When N on O's site next to Ta on Zr's site in monoclinic ZrO2 in P21/c (charge -1, spin 1/2, on the O site with 4 Zr at a mean 2.21 Å, about C1 symmetry, nucleus: N with 1 Ta at 2.11 Å and 3 Zr at 2.12 to 2.19 Å, part of the defect, 2.11 Å from the atom with the most spin) is calculated with PBEsol on HSE06 geometries, the isotropic ¹⁴N hyperfine coupling a is -2.66 MHz, the axial ¹⁴N hyperfine coupling b (A∥ = a + 2b) is 1.01 MHz, the quadrupole coupling eQVzz/h of ¹⁴N is 0.64 MHz and the net spin on the atom (in its Voronoi cell) is 0.033 electrons.

We ran harmonic transition-state theory on rev-vdW-DF2 on RuCl2(CO)3(a) → RuCl2(CO)2(a) + CO(a) on Al-terminated RuAl(100) with 1.9 adsorbed CH3CH(CH2)CH3 per nm² (1.07 nm² cell) (remark: this method missed its lab check on clean surfaces' barriers; it may split as it lands; may be too fast, as any rise to the separated fragments isn't counted) and found that its log10 of the forward rate constant in s⁻¹ (200 °C) is 3.2, its log10 of the forward rate constant in s⁻¹ (300 °C) is 4.6 and its log10 of the forward rate constant in s⁻¹ (400 °C) is 5.6.

We ran DD-PBE0 on HSE06 geometries on F on O's site next to O on N's site in Si2N2O in Cmc21 (charge +1, spin 1/2, about C1 symmetry, nucleus: N with 3 Si at 1.70 to 1.74 Å, 3.16 Å from the atom with the most spin) (remark: this charge is never the stable one) and found that its isotropic ¹⁴N hyperfine coupling a is 1.98 MHz, its axial ¹⁴N hyperfine coupling b (A∥ = a + 2b) is 0.41 MHz, its quadrupole coupling eQVzz/h of ¹⁴N is -2.43 MHz and its net spin on the atom (in its Voronoi cell) is 0.011 electrons.

When the etch step Cl2(g) → Cl (on a further Si and its neighbour Si) + Cl (on the site's own Si), with the surface's Si-Si parted (the first reaction of Cl2 near the Si-Si chain bond of (*Si)(*SiF)2SiF) on Si(110), with one F on each top Si atom (1.25 nm² cell) is calculated with r2SCAN+rVV10, the zero-point correction to the activation barrier (from the adsorbed state) is 0.00 eV, the zero-point correction to the transition-state energy (relative to the separated reactants) is 0.02 eV, the zero-point correction to the adsorption energy before reaction is 0.02 eV and the zero-point correction to the reaction energy (from the separated reactants to the product) is 0.03 eV.

When a pair made of Ga-site Zn and Ga-site Zn in monoclinic gallia (charge -1, spin 1/2, on the Ga site with 4 O at a mean 1.84 Å and the Ga site with 4 O at a mean 1.84 Å, about Cs symmetry, nucleus: Ga with 6 O at 1.93 to 2.08 Å, 1.97 Å from the atom with the most spin) is calculated with r2SCAN on HSE06 geometries (remark: the isotropic part lacks core polarization; in a test radical the isotropic part was over 25% off the all-electron value), the isotropic ⁶⁹Ga hyperfine coupling a is -66.7 MHz and the axial ⁶⁹Ga hyperfine coupling b (A∥ = a + 2b) is 0.49 MHz.

When dissociation of adsorbed Ir(C2H4)2(acac) into adsorbed Ir(C2H4)2 and adsorbed acetylacetonate on the (100) surface of Ir (acac: acetylacetonate) is calculated with RPBE//rev-vdW-DF2 (remark: this method puts whole depositions too far uphill; a bond is so stretched that an adsorbate may be little more than its pieces), the reaction energy (each species adsorbed separately) is -1.34 eV.

When TaF5 on Al-terminated Al3Ta(110) with 17.2 H atoms per nm² preadsorbed (1.4 nm² cell) is calculated with RPBE//rev-vdW-DF2 (remark: the same calculation in rev-vdW-DF2 missed its lab check on clean surfaces; the surface itself rearranges; the search may have missed a lower arrangement of the layer; may include a further rebuilding of the surface; it binds differently on the clean surface), the change in adsorption energy from the clean surface (positive if weaker) is 0.26 eV.

When Bi on Ga's site in luzonite Ga3AlAs4 in P-43m (an ordered alloy) is calculated with HSE, the emission width at 300 K (hole capture at charge 0) is 0.19 eV.

We ran ωB97X-D3(BJ) on the gas-phase ligand exchange Nb(N(CH3)2)5 + AlH(CH3)2 → NbH(N(CH3)2)4 + Al(N(CH3)2)(CH3)2 and found that its Nb-H distance (new bond in the first product) is 1.74 Å, its Nb-H Mayer bond order (new bond in the first product) is 0.91, its Hirshfeld charge on the Nb in the first product is 0.76 e, its Al-N distance (new bond in the second product) is 1.78 Å, its Al-N Mayer bond order (new bond in the second product) is 1.14 and its Hirshfeld charge on the Al in the second product is 0.57 e.

We ran HSE06-D3(BJ)//r2SCAN+rVV10 on the etch step (*N)2(*NH)SiF + HCl(g) → (*N)(*NH)SiClF + *NH (HCl breaking the Si-N back bond (to *N)) on NH2/NH-terminated β-Si3N4(0001) (6.0 and 6.0 nm⁻², respectively) (1.50 nm² cell) (remark: not checked against measurements; a proton is already shared or passed in the adsorbed state) and found that its adsorption energy before reaction (negative if bound) is -1.13 eV.

We ran r2SCAN+rVV10 on a bilayer of α-In2Se3-type In2Te3 (fourfold side down) on α-In2Se3-type In2Te3 (fourfold side up) midway between AcBbA BaAcB and AcBbA CbBaC stacking (sites lettered from the bottom, anions in capitals) (remark: not checked against measurements) and found that its energy relative to AcBbA BaAcB stacking is 21.19 meV per unit cell and its interlayer spacing between the facing atomic planes is 3.545 Å.

We ran optB88-vdW//rev-vdW-DF2 on N2O* → NO* + N* on Ru(0001) precovered with 1.3 dmpd nm⁻² (1.59 nm² cell, dmpd: 2,4-dimethylpentadienyl) (remark: not checked against measurements) and found that its reaction energy (each species adsorbed separately) is -2.07 eV.

When Ga on Al's site next to S on N's site in wurtzite AlN in P63mc (charge 0, spin 1/2, about Cs symmetry, nucleus: S with 3 Al at 2.21 to 2.25 Å and 1 Ga at 2.36 Å, part of the defect, 2.36 Å from the atom with the most spin) is calculated with PBEsol on HSE06 geometries (remark: the isotropic part lacks core polarization), the isotropic ³³S hyperfine coupling a is -2.18 MHz and the axial ³³S hyperfine coupling b (A∥ = a + 2b) is -0.09 MHz.

We ran HSE on a single arsenic vacancy near the interface of fully strained In0.5Ga0.5As on (001)-oriented InP (9.6 Å into the In0.5Ga0.5As from interface 2, at a site bonded to 2 Ga + 2 In) (remark: one site in one model; one charge is only metastable; this method missed its lab check) and found that its vertical level above valence band of In0.5Ga0.5As (charge +1 to 0) is 1.20 eV, its relaxation energy after the vertical transition (charge +1 to 0) is 0.42 eV, its vertical level above valence band of In0.5Ga0.5As (charge 0 to +1) is 0.37 eV, its relaxation energy after the vertical transition (charge 0 to +1) is 0.41 eV and its mass-weighted displacement ΔQ between the charge states (+1/0) is 6.0 amu^½ Å.

When a Si dangling bond (backed by three O) with P in place of the Si near the interface of SiO2 on Si0.75Ge0.25(001) strained to Si (3.6 Å into the amorphous SiO2 from interface 2) is calculated with r²SCAN (remark: one site in one model; not checked against measurements), the passivation reaction energy (negative if exothermic) exchanging atoms with black P and Si (Fermi level at mid-gap of Si0.75Ge0.25) is 1.07 eV.

When a near-interfacial V_O center in the SiO2 (amorphous)/β-Ga2O3(-201) stack (2.9 Å into the β-Ga2O3 from interface 1, total charge 0, reaction: the O vacancy + H2 → 2 H on its cations) is calculated with RPBE (remark: one path at one site in one model; not checked against measurements), the energy of the initial state relative to the neutral site alone and H2 in the gas is 0.54 eV, the energy of the transition state relative to the neutral site alone and H2 in the gas is 1.00 eV and the energy of the final state relative to the neutral site alone and H2 in the gas is -0.05 eV.

When O vacancy in a-In2O3 (180-atom sample no. 2) is calculated with HISS (remark: a learned potential made the glass; not checked against measurements; corrected for the glass's own relaxation), the long-range migration barrier from the deepest site (charge +2) is 1.52 eV.

When the reaction H* + H* → H2(g) (recombinative desorption) at two neighbouring rebonded atoms at a step's foot (Si-H and Ge-H) on 2×1-reconstructed Si(001) with rebonded SB steps, otherwise Cl-terminated (4.73 nm² cell) is calculated with rev-vdW-DF2//r2SCAN+rVV10 (remark: r2SCAN+rVV10 missed its lab check on barriers), the activation barrier is 1.69 eV, the reverse barrier (from the adsorbed products) is -0.09 eV and the overall barrier (largest rise from any state to a later one, desorption included) is 1.89 eV.

We ran r2SCAN+rVV10 on the etch step *Hf + *OH + HCl(g) → *Hf-Cl + H2O(g) (HCl turning OH into H2O) on OH-terminated a-HfO2, 6.7 OH/nm² (1.19 nm² cell) (remark: one patch of a glass that a learned potential made) and found that its length of the new Hf-Cl bond in the product is 2.53 Å.

We ran r²SCAN on an O atom (bonded to 2 Ga and 1 Zn; 2.42 Å from the defect) at an O vacancy with one H 2.5 Å away (charge -1; as H on metal; the missing O was bonded to 2 In, 1 Ga and 1 Zn; the metals nearest to the vacant site are In at 1.8 Å, In at 1.9 Å, Ga at 2.3 Å, Zn at 2.5 Å and Zn at 3.7 Å) in non-crystalline In–Ga–Zn oxide with [In]:[Ga]:[Zn] = 1:3:2 (remark: such values missed their lab check; a learned potential made the glass; metals trap two of the electrons, and in HSE06 such forms are almost never as stable as charge +1) and found that its quadrupole coupling C_Q of ¹⁷O is 5.29 MHz and its field-gradient asymmetry η is 0.39.

When the reaction Si-Si + HBr → Si-Br + H-Si of one molecule with one Si-Si bond in a-SiC:H with 42 at.% H (modeled as Si40C44H60) (at one 2.39 Å bond picked for a low transition state, for a low product and as typical, with the attacked Si bonded to 2 C and 2 Si, and the leaving Si to 1 H, 2 C and 1 Si at angles of 98°, 116° and 116° to the bond) is calculated with r2SCAN on r2SCAN+rVV10 geometries (remark: barely checked against measurements; the glass is a bond-switching model; probably about 0.2 eV too low, to judge by coupled cluster on molecules), the transition-state energy (relative to the free gas and the empty glass) is 1.61 eV and the activation barrier (from the molecule's lowest state beside the bond) is 0.87 eV.

We ran LDA on PBEsol geometries on randomly distributed Mg_Ti substitutional defects in titanium disilicide in Fddd (2.9 per 100 lattice sites, or 9% of the Ti sites) and found that its density of states at the Fermi level is 0.38 states/(eV atom).

When Ta at an interstitial site in rutile germanium oxide (in the lowest form on its migration path) is calculated with r²SCAN (remark: a rival form or path lies close; not checked against measurements), the relaxation volume (charge +3, Fermi level at the valence band top) is 32.5 Å³ and the relaxation volume (charge +3, Fermi level at the conduction band bottom) is 57.2 Å³.

We ran LC-ωPBE-D3(BJ)/SMD//B3LYP-D4 on the aqueous oxidation of the SiH2-Si back bond at an edge site of an H-capped Si10 cluster modelling silicon (100), by H2O2 with HCl (3 further explicit waters, etchant at 1 mol/L, its parts already together, one-step oxidation) (remark: this method missed its lab check) and found that its Gibbs energy barrier at 25 °C (largest rise from the reactants or any minimum reached first) is 148.9 kJ/mol and its log10 of the Eyring rate per bond in s⁻¹ (25 °C, 1 mol/L of preassociated etchant) is -13.3.